Simulation summary

## lutetium-doped ZrO2, monoclinic P21/c polymorph, 6.25% cation-site substitution, 1.56% of O sites vacant as compensation, fully relaxed, single Zr30Lu2O63 SQS
r²SCAN+rVV10 results
monoclinic angle: 99.2 °
volume per cation: 35.26 Å³

## (100) HfF4 surface, reaction Hf* + 4 F* + Al(CH3)3(g) → Hf vacancy + HfF3(CH3)(g) + AlF(CH3)2(g) at a top Hf atom (originally bonded to 6 F), 1.52 nm² slab cell
RPBE//r²SCAN+rVV10 results
remark: r2SCAN+rVV10 missed its lab check on which materials etch
overall reaction energy per removed atom: 0.94 eV